First-principles data

Within DFT (r2SCAN), Ni migration by the vacancy mechanism in W2C (P-31m) (on W's site, paired with a vacancy of W) (remark: this method missed its lab check) is found to have an activation energy of diffusion at a fixed vacancy concentration of 2.53 eV.
a single Ni_ad on Si(111) with all top-layer Si atoms singly H-terminated was studied in transition-state theory on rev-vdW-DF2 (remark: the same calculation in r2SCAN+rVV10 missed its lab check on barriers; the adatom is metastable, as it's lower once it enters or rearranges the surface; it lies within the top layers, so is no ordinary adatom; the prefactor is assumed, and may be tenfold off), where its per-path rate constant for hopping in the lowest-barrier direction at 25 °C equals 9.3e+10 s⁻¹ and its per-path rate constant for hopping in the lowest-barrier direction at 100 °C equals 2.7e+11 s⁻¹.
A Si atom (bonded to 1 H at 1.61 Å, 3 Si at 2.34 to 2.36 Å and 1 Ge at 2.61 Å; bonded to the added H; 4.4 Å into the Si0.75Ge0.25 from the interface) at interstitial H (charge -1; 3.4 Å into the Si0.75Ge0.25 from the interface) in a stack of SiO2 on Si0.75Ge0.25(001) strained to Si was studied in PBEsol ΔSCF on HSE06 geometries (remark: atoms' shifts narrowly missed their lab check; one small model of the interface; the alloy is an ordered stand-in; the frozen core made Si's shifts 12% too large in test molecules), where its ΔE$_B$(Si 2p) with respect to the mean E$_B$ inside the Si$_{0.75}$Ge$_{0.25}$ without the defect equals -0.35 eV, its Si 2p initial-state shift with respect to the average binding energy in the interior of the Si$_{0.75}$Ge$_{0.25}$ without the defect equals -0.40 eV and its core-hole screening term in the silicon 2p photoemission shift from the mean line inside the Si$_{0.75}$Ge$_{0.25}$ before the defect is introduced equals 0.05 eV.
Within r2SCAN-D4//ωB97X-D3(BJ), the gas-phase reaction e + Sn(OH) → Sn⁺ + OH + 2e (remark: not checked against measurements) is found to have a thermochemical reaction threshold ΔE(0 K) of 10.97 eV.
Tricarbonyl(1,3-cyclohexadiene)ruthenium adsorbed on a full inhibitor layer of pyridine (bound by pyridine → pyridine*; 2.5 per nm²), less one molecule per cell, on bare Ru(0001) surface (1.57 nm² cell, gas at 10 Pa) was studied in transition-state theory on rev-vdW-DF2//r2SCAN+rVV10 (remark: not checked against measurements; with estimated vibrations), where its common logarithm of the fraction of sites occupied by the intact molecule at equilibrium at 250 °C, disregarding reactions equals 0.0.
An In atom (with a share of the trapped electrons; neighbours O at 2.13, 2.15 and 2.16 Å; nearest metal Ga at 2.60 Å; 2.11 Å from the defect) at an O vacancy holding one H (charge -1; as H on metal; the missing O was bonded to 1 Ga and 3 Zn; nearest metals Zn at 2.0 Å, Ga at 2.0 Å, In at 2.1 Å, Zn at 2.8 Å and Ga at 2.9 Å) in amorphous InGaZnO$_4$ quenched at 3 K/ps was studied in LAK ΔSCF on r2SCAN geometries (remark: not checked against measurements; a learned potential made the glass; metals trap two of the electrons, and in HSE06 such forms are almost never as stable as charge +1; without the cell's charged background, about 0.2 eV higher per unit of positive charge), where its In 3d core-level binding energy shift relative to the In average in the defect-free film equals -0.10 eV.
Within PBE0-D3(BJ), gaseous TiCp2(OEt)2 is found to have a total dipole moment of 0.59 D, a highest occupied molecular orbital (HOMO) energy of -6.11 eV, a calculated E$_{LUMO}$ − E$_{HOMO}$ of 4.95 eV, a vibrational zero-point energy of 815.7 kJ/mol, a standard absolute molar entropy, 298 K of 560 J/(mol K) and a harmonic wavenumber of the strongest infrared band of 1157 cm⁻¹.
the gas-phase ligand exchange Rh(CH2CHCH2)(CO)2 + AlCl3 → RhCl(CO)2 + Al(CH2CHCH2)Cl2 was studied in ωB97X-D3(BJ), where its change in entropy from reactants to products at 298 K and 1 bar equals 35.5 J/(mol K) and its ΔZPE_rxn equals -2.8 kJ/mol.
an extra La atom in organosilicate glass (SiCOH) with one methyl group to each Si (mean over cells' lowest sites) was studied in r2SCAN+rVV10 on r2SCAN geometries (remark: not checked against measurements; the glass is a bond-switching model), where its transition level ε(+2/+1) measured from the VBM equals 1.63 eV and its transition level ε(+1/0) measured from the VBM equals 4.49 eV.
An O atom (bonded to 2 In and 2 Zn at 2.01 to 2.30 Å) in amorphous In-Ga-Zn oxide (In:Ga:Zn = 2:1:3) (defect-free, quenched sample 1) was studied in LAK on r2SCAN geometries (remark: such values missed their lab check; a learned potential made the glass), where its oxygen-17 quadrupolar coupling C_Q equals -1.83 MHz.
The S$_\text{N}$–V$_\text{N}$ complex in w-aluminium nitride (charge 0, atom: N with 4 Al at 1.84 to 1.90 Å, 3.2 Å from the defect) was studied in HSE06 ΔSCF on r2SCAN geometries (remark: such values missed their lab check), where its N 1s XPS chemical shift relative to the defect-free host equals -0.52 eV.
Within r2SCAN+rVV10, the reaction Cl* + H* → HCl(g) (recombinative desorption) at the two atoms of one dimer (Si-Cl and Ge-H) on otherwise H-covered Si(001)-2×1 (2.36 nm² cell) (remark: this method missed its lab check on barriers; no saddle was found) is found to have an E$_{act}$ of 2.70 eV.
the bimolecular gas-phase insertion step SiF$_2$ + GeCl$_4$ → GeCl$_3$SiClF$_2$ was studied in transition-state theory with Eckart tunneling on ωB97M-V//ωB97X-D3(BJ) (remark: this method missed its lab check on rates; may be far slower at low pressure), where its log₁₀ reaction probability per collision (100 °C, high-pressure limit) equals -12.9, its log₁₀ reaction probability per collision (200 °C, high-pressure limit) equals -11.2, its log₁₀ reaction probability per collision (300 °C, high-pressure limit) equals -10.1 and its log₁₀ reaction probability per collision (400 °C, high-pressure limit) equals -9.3.
The reaction Si-N + NH3 → Si-NH2 + H-N of one molecule with one Si-N bond in hydrogenated amorphous silicon nitride (SiN:H) with 20% H (modelled as Si44N62H26) (at one 1.79 Å bond picked for a low transition state and for a low product, with the attacked Si bonded to 1 H and 3 N, and the leaving N to 1 H and 2 Si at angles of 109° and 136° to the bond) was studied in r2SCAN+rVV10 (remark: the glass is a bond-switching model), where its calculated E$_g$ (Γ point, unreacted cell without the molecule) equals 4.42 eV, its calculated Γ-point electronic gap of the cell in the initial state (molecule in place, not yet reacted) equals 4.32 eV, its calculated gamma-point energy gap of the simulation cell at the TS geometry equals 4.37 eV and its calculated Γ-point electronic gap of the cell in the reaction's final state equals 4.29 eV.
Within harmonic transition-state theory on RPBE//rev-vdW-DF2, the surface reaction CHCCHCHCCH(ads) + O(ads) → CHCCHCHCC(ads) + OH(ads) on Mo(111) is found to have a base-10 logarithm of the per-site forward rate constant in s⁻¹ at 200 °C and unit coverages of 1.9, a base-10 logarithm of the per-site forward rate constant in s⁻¹ at 300 °C and unit coverages of 3.8, a base-10 logarithm of the per-site forward rate constant in s⁻¹ at 400 °C and unit coverages of 5.2 and a base-10 logarithm of the per-site reverse rate constant in s⁻¹ at 300 °C and unit coverages of 4.4.
a free pair of neutral sulfur and zirconium atoms (lowest electronic state found, spin-unrestricted) was studied in scalar-relativistic ωB97M-V (remark: unlike r2SCAN's), where its N$_α$ − N$_β$ at R = 1.1 Å equals 2, its N$_α$ − N$_β$ at R = 1.2 Å equals 2, its N$_α$ − N$_β$ at R = 1.3 Å equals 2, its N$_α$ − N$_β$ at R = 1.4 Å equals 0.00, its N$_α$ − N$_β$ at R = 1.5 Å equals 0.00 and its N$_α$ − N$_β$ at R = 1.6 Å equals 0.00.
the Σ41 (443)[1-10] symmetric tilt grain boundary in CsCl-type IrAl was studied in DFT (r2SCAN) (remark: not checked against measurements; may depend on the cell's size), where its W$_{sep}$ equals 3.73 J/m2.
a single Cu adatom on Cu(110) with the in-plane lattice expanded by 1.5% in both directions was studied in r2SCAN+rVV10, where its shortest distance to an Cu atom at the most stable adsorption site equals 2.31 angstrom, its elevation above the unadsorbed surface's outermost atom at the energetically lowest site equals 1.09 angstrom, its Bader charge in the ground-state adsorption site equals -0.03 e and its absolute Hirshfeld spin moment of the adatom at its most stable site equals 0.00 μB.
V$_\text{Si}$ in hafnon (hafnium(IV) silicate) (net spin 1 μB at charge -3 and 0 μB at charge -4, in a metastable form at charge -4) was studied in hybrid DFT (HSE06) (remark: one charge is never the lowest (negative U); the carrier changes its orbital on the way; from an extrapolated curve; such barriers missed their lab check, and real ones can be far lower), where its classical barrier for hole capture at charge state -4 (configuration-coordinate diagram) equals 0.44 eV.
The band of the Si-O stretch of OH bonded to Hf and Si (mixed with the motion of the slab's own bonds; one mode per cell) at the reacting site after the step O-HfCl3* + H2S → O-HfCl2(SH)* + HCl (earlier: HfCl4 binds at O-H and loses Cl as HCl) on hydroxylated α-cristobalite SiO$_2$(101) (single silanols, 4.9 OH/nm²) (1.6 nm² cell) was studied in r2SCAN+rVV10 (remark: not checked against measurements; the product may have lower forms), where its out-of-plane IR intensity per cell equals 55 km/mol.
polar orthorhombic (Pca21) Hf0.75Zr0.25O2 with La on 12.5% of the cation sites and compensating vacancies on 3.12% of the O sites (stress-free, one quasi-random Hf21Zr7La4O62 cell) was studied in r2SCAN+rVV10, where its effective coordination number of La equals 7.2, its d$_{mean}$(La), bond length equals 2.431 angstrom, its effective coordination number of Hf equals 6.5, its d$_{mean}$(Hf), bond length equals 2.127 angstrom, its effective coordination number of Zr equals 6.2 and its d$_{mean}$(Zr), bond length equals 2.128 angstrom.
Within scalar-relativistic MP2, a free pair of neutral strontium and niobium atoms (lowest electronic state found, classical scattering by the repulsive part of the potential, by centre-of-mass energy) (remark: not checked against measurements; less sure, as one determinant describes the pair poorly) is found to have a diffusion cross-section Q⁽¹⁾ at E = 100 eV of 4.90 Å², a diffusion cross-section Q⁽¹⁾ at E = 300 eV of 3.10 Å², a diffusion cross-section Q⁽¹⁾ at E = 1000 eV of 1.66 Å² and a diffusion cross-section Q⁽¹⁾ at E = 3000 eV of 0.858 Å².
Si$_\text{Zn}$ in zinc-blende ZnTe was studied in DD-RSH-CAM (remark: a charge may not be stable; spin-orbit coupling matters here, and is left out), where its transition level ε(0/−2) measured from the VBM equals 2.54 eV and its transition level ε(0/−2) measured down from the CBM equals 0.27 eV.
Within B2GP-PLYP-D3(BJ)//ωB97X-D3(BJ), electron-impact ion-pair formation from gas-phase WSCl$_2$ giving WCl$_2$⁺ and S⁻ (remark: not checked against measurements; a ground state's spin is unsure) is found to have a thermochemical reaction threshold ΔE(0 K) of 11.68 eV.